Simulation summary

- monoclinic HfO2 (space group P21/c), Sn on Hf's site next to interstitial N, charge +2, spin 1/2, about C1 symmetry, nucleus: O with 1 N at 1.34 Å and 2 Hf at 2.19 to 2.26 Å, 1.34 Å from the atom with the most spin: HSE smallest-magnitude principal value of the ¹⁷O hyperfine tensor 9.10 MHz, ¹⁷O principal hyperfine coupling constant (middle by magnitude) 11.4 MHz, oxygen-17 hyperfine interaction tensor eigenvalue farthest from zero -75.2 MHz, core-polarization contribution to the ¹⁷O isotropic hyperfine coupling constant 21.4 MHz
- θ-Al2O3 (space group C2/m), Mg on Al's site next to Mg on Al's site, charge 0, spin 1, on the Al site with 6 O at a mean 1.93 Å and the Al site with 6 O at a mean 1.93 Å, about Ci symmetry, nucleus: O with 2 Al at 1.75 to 1.92 Å and 2 Mg at 2.01 to 2.06 Å, 2.83 Å from the atom with the most spin, mean of 2 alike: HSE smallest-magnitude principal value of the ¹⁷O hyperfine tensor 1.18 MHz, ¹⁷O principal hyperfine coupling constant (middle by magnitude) 1.27 MHz, oxygen-17 hyperfine interaction tensor eigenvalue farthest from zero -7.20 MHz, core-polarization contribution to the ¹⁷O isotropic hyperfine coupling constant 2.21 MHz